[GGA-PBEsol] Mn5Si [P-62m, #189], neutral Si_Mn (next to 9 Mn and 3 Si), periodic cell with 36 atoms: density of states within about 0.4 eV of the Fermi level = 1.174 states/eV per atom, spin polarisation near the Fermi level = 1.59 %, net spin moment of the cell = 0.773 μB, largest spin moment on one atom = 0.532 μB
[DFT-LDA] Ba8Bi5Se [I-4], neutral Bi vacancy (site 2 of 2), 28-atom cell: density of states within about 0.4 eV of the Fermi level = 0.149 states/eV per atom
[GGA-PBEsol] Hf4IrAu [P4/mmm], In substituting for Au, 25% In: density of states within about 0.4 eV of the Fermi level = 0.606 states/eV per atom
[HSEsol] Ge4Bi3InTe10 [Pm, #6], neutral v_Bi (site 3 of 3), periodic cell with 36 atoms: density of states within about 0.4 eV of the Fermi level = 0.272 states/eV per atom
[HSEsol] Co2Al5 [P63/mmc, #194], Sn_Co (12-fold site), 1 out of 8: density of states within about 0.4 eV of the Fermi level = 0.282 states/eV per atom
[PBEsol+D3(BJ)] ordered Sn0.5Ge0.5 [Cm, #8], Bi_Ge (next to 2 Ge and 2 Sn), 1 out of 18: density of states within about 0.4 eV of the Fermi level = 0.157 states/eV per atom
[r²SCAN] TiNb2WAl12 [Cmm2, #35], neutral Nb_Al (next to 8 Al, 3 Nb and 1 W), periodic cell with 48 atoms: density of states within about 0.4 eV of the Fermi level = 0.260 states/eV per atom
[HSE12s] Fe3RuZn12 [Amm2] (remark: not the ground state): density of states within about 0.4 eV of the Fermi level = 0.244 states/eV per atom, spin polarisation near the Fermi level = 1.54 %, largest spin moment on one atom = 3.053 μB
[vdW-DF-cx] ordered Nb2In0.5Ga0.5B [P-6m2, #187], Hg_Ga, 1 out of 4: density of states within about 0.4 eV of the Fermi level = 0.376 states/eV per atom
[GGA-PBEsol] Hf3C2Sb [P63/mmc, #194], neutral Sb_Hf (3-fold site), periodic cell with 48 atoms: density of states within about 0.4 eV of the Fermi level = 0.334 states/eV per atom
[r2SCAN+D3(BJ)+SOC] LaInAl [Pnma, #62], neutral v_Al, periodic cell with 24 atoms: density of states within about 0.4 eV of the Fermi level = 0.674 states/eV per atom
[HSEsol] CoPt7 [Fm-3m], Mn substituting for Co, 1 in 4: density of states within about 0.4 eV of the Fermi level = 0.587 states/eV per atom, spin polarisation near the Fermi level = -25.66 %, net spin moment of the cell = 23.15 μB, largest spin moment on one atom = 4.381 μB